Simulation summary

ScAgTe2 (P-4m2) | r2SCAN (remark: doubtful: it includes the strain energy of another functional's geometry) | relative energy E_rel (reference: P-3m1 structure): 58.98 meV atom⁻¹